DFT results

## HgCdS2 (space group P4/mmm), on the lattice of HgZnS2
PBE+D3(BJ) results
theoretical band gap Eg: 0.00 eV

## CoCu (space group Cmmm)
WC results
theoretical band gap Eg: 0.00 eV